crystal & case & theory & Wiberg index of the scissile Ga–P bond to the leaving group & partial charge on the central Ga from IAO population analysis [e] & leaving-phosphorus IAO charge [e] \\
\hline
first transition state of Ga-P bond breaking in the aqueous etching of GaP by HF (modeled with the Ga(OH)$_2$(H$_2$O)-PH$_2$ cluster) & 3 further explicit waters, etchant at 1 mol/L, direct path with no adduct; at this point: H transfer & ωB97M-V/SMD//B3LYP-D4 & 0.77 & 1.19 & 0.02 \\